Simulation summary

According to r2SCAN+rVV10, Mg3Cd [Pm-3m] has a volume per atom of 21.3 Å³/atom.

According to PBEsol, AgCu₅Sn₂ [Pmm2] (-1.6% equibiaxial strain in (001)) (remark: doubtful: the k-mesh, or the interpolation on it, may be too coarse) has a strain energy per atom of 3.063 meV per atom.

According to PBE, FeGa₂Te₄ [P4̄2m] (remark: not the ground state) has a density of states N(E) averaged over approximately EF ± 0.2 eV of 0.350 states/eV per atom, a spin polarisation near the Fermi level of -48.22 % and a maximum local spin moment of 2.994 μB.

According to PBE, CuGaO2 [P3m1] has a net magnetization of 0.05 Bohr magnetons per atom.

According to PBE, HfTa₂Mn₂Ga₆ [Pmmn] has an E_form of -0.23 eV atom⁻¹.

At the PET-OMAD-S (machine-learned potential) level, rocksalt magnesium sulphide [Fm3̄m] (+2% equibiaxial strain in (001)) shows a strain energy per atom of 6.331 meV per atom and an average in-plane stress (tensile positive) of 2.779 GPa.

According to PBE, CdBe₄Au₃ [R3] has a calculated energy band gap of 0.00 eV.

At the optB88-vdW level, Zn2SnSiO6 [R3] (+3.38% shear strain between [0001] and [1-100]) shows a calculated minimum direct band gap of 1.719 eV.